First-principles data

Rh2Sc2TeS (P-4m2) by rev-vdW-DF2 (remark: doubtful: it includes the strain energy of another functional's geometry) => energy of mixing from ScRhTe and ScRhS in the F-43m structure 54.09 meV/atom
Sc4Rh4TeS3 (P-43m) by HSE06 hybrid DFT (remark: doubtful: it includes the strain energy of another functional's geometry) => energy of mixing from ScRhTe and ScRhS in the F-43m structure 40.74 meV/atom